Dy<sub>5</sub>Mo<sub>2</sub>O<sub>12</sub> (C2) by r²SCAN+U -> net magnetic moment excluding 4f moments 0.00 μB per formula unit
Pr3ReO7 (Cmcm) by r²SCAN -> net magnetic moment excluding 4f moments 0.00 μB per formula unit
orthorhombic Fe2DySiC (Cmcm, no. 63) by r²SCAN -> net magnetic moment excluding 4f moments 0.00 μB per formula unit
Pr<sub>2</sub>Co<sub>5</sub>B<sub>2</sub> (Cmcm) by r²SCAN -> net magnetic moment excluding 4f moments 0.00 μB per formula unit
Tl<sub>4</sub>Ho<sub>3</sub>PuS<sub>8</sub> (R-3m) by r²SCAN+rVV10 -> net magnetic moment excluding 4f moments 0.00 μB per formula unit
Er3Pt (Pnma) by r²SCAN -> net magnetic moment excluding 4f moments 0.42 μB per formula unit, magnetization excluding 4f moments 0.047 T, percentage spin polarisation at E<sub>F</sub> without 4f moments 17
SmCoSi (P4/nmm) by r²SCAN -> net magnetic moment excluding 4f moments 0.00 μB per formula unit
SmPuSbI2 (P3m1) by r²SCAN+rVV10 -> net magnetic moment excluding 4f moments 5.71 μB per formula unit, magnetization excluding 4f moments 0.37 T, percentage spin polarisation at E<sub>F</sub> without 4f moments 48
Ba<sub>2</sub>NdWO<sub>6</sub> (C2/m) by r²SCAN+U -> net magnetic moment excluding 4f moments 0.00 μB per formula unit
Tm<sub>3</sub>Pt (Pnma) by r²SCAN -> net magnetic moment excluding 4f moments 0.40 μB per formula unit, magnetization excluding 4f moments 0.044 T, percentage spin polarisation at E<sub>F</sub> without 4f moments 16
Pm<sub>6</sub>NiBr<sub>10</sub> (P-1) by r²SCAN+rVV10 -> net magnetic moment excluding 4f moments 0.00 μB per formula unit
hexagonal Co4NdB (P6/mmm, no. 191) by r²SCAN -> net magnetic moment excluding 4f moments 4.4 μB per formula unit, magnetization excluding 4f moments 0.67 T, percentage spin polarisation at E<sub>F</sub> without 4f moments -31
orthorhombic InCo2Pr (Pmma, no. 51) by r²SCAN -> net magnetic moment excluding 4f moments 3.7 μB per formula unit, magnetization excluding 4f moments 0.55 T, percentage spin polarisation at E<sub>F</sub> without 4f moments -5
Rb<sub>4</sub>DyU<sub>3</sub>S<sub>8</sub> (R-3m) by r²SCAN+rVV10 (remark: 4f levels left out) -> net magnetic moment excluding 4f moments 9 μB per formula unit, magnetization excluding 4f moments 0.23 T, percentage spin polarisation at E<sub>F</sub> without 4f moments 100
cubic Zn20Fe2Tb (Fd-3m, no. 227) by r²SCAN -> net magnetic moment excluding 4f moments 2.35 μB per formula unit, magnetization excluding 4f moments 0.081 T, percentage spin polarisation at E<sub>F</sub> without 4f moments -12
Nd2MgRuO6 (P21/c) by r²SCAN -> net magnetic moment excluding 4f moments 2 μB per formula unit, magnetization excluding 4f moments 0.19 T
Ho<sub>7</sub>PtI<sub>12</sub> (R-3) by r²SCAN+rVV10 -> net magnetic moment excluding 4f moments 0.00 μB per formula unit
Dy<sub>5</sub>Ga<sub>3</sub> (I4/mcm) by r²SCAN -> net magnetic moment excluding 4f moments 0.65 μB per formula unit, magnetization excluding 4f moments 0.037 T, percentage spin polarisation at E<sub>F</sub> without 4f moments -10
C<sub>6</sub>H<sub>4</sub>CrErNO<sub>6</sub> (P2<sub>1</sub>2<sub>1</sub>2<sub>1</sub>) by r²SCAN+rVV10 -> net magnetic moment excluding 4f moments 0.00 μB per formula unit
K<sub>3</sub>DyOs<sub>2</sub>O<sub>9</sub> (P-3m1) by r²SCAN -> net magnetic moment excluding 4f moments 0.00 μB per formula unit
Pr<sub>2</sub>NiCoO<sub>6</sub> (R-3) by r²SCAN+U -> net magnetic moment excluding 4f moments 3 μB per formula unit, magnetization excluding 4f moments 0.31 T
Tb<sub>3</sub>ReO<sub>7</sub> (Amm2) by r²SCAN -> net magnetic moment excluding 4f moments 0.00 μB per formula unit
orthorhombic Co3SmP2 (Pmmn, no. 59) by r²SCAN -> net magnetic moment excluding 4f moments 1.25 μB per formula unit, magnetization excluding 4f moments 0.18 T, percentage spin polarisation at E<sub>F</sub> without 4f moments 34
praseodymium ruthenate pyrochlore by r²SCAN -> net magnetic moment excluding 4f moments 0.00 μB per formula unit
NdMnSi<sub>2</sub> (Cmcm) by r²SCAN -> net magnetic moment excluding 4f moments 0.00 μB per formula unit
PrNi<sub>3</sub> (R-3m) by r²SCAN -> net magnetic moment excluding 4f moments 0.53 μB per formula unit, magnetization excluding 4f moments 0.10 T, percentage spin polarisation at E<sub>F</sub> without 4f moments -39
huntite-type TbCr<sub>3</sub>(BO<sub>3</sub>)<sub>4</sub> by r²SCAN+U -> net magnetic moment excluding 4f moments 9 μB per formula unit, magnetization excluding 4f moments 0.54 T
TbCd<sub>2</sub> (P6/mmm) by r²SCAN -> net magnetic moment excluding 4f moments 0.19 μB per formula unit, magnetization excluding 4f moments 0.031 T, percentage spin polarisation at E<sub>F</sub> without 4f moments 16
Sm<sub>4</sub>Mg<sub>3</sub>Co<sub>2</sub> (P2/m) by r²SCAN -> net magnetic moment excluding 4f moments 0.00 μB per formula unit
Nd<sub>2</sub>Fe<sub>2</sub>O<sub>3</sub>Se<sub>2</sub> (I4/mmm) by r²SCAN -> net magnetic moment excluding 4f moments 0.00 μB per formula unit
Dy<sub>2</sub>Mn<sub>3</sub>Si<sub>5</sub> (P4/mnc) by r²SCAN -> net magnetic moment excluding 4f moments 1.75 μB per formula unit, magnetization excluding 4f moments 0.13 T, percentage spin polarisation at E<sub>F</sub> without 4f moments 12
tetragonal Ba2NdCu2NbO8 (No. 123) by r²SCAN -> net magnetic moment excluding 4f moments 0.00 μB per formula unit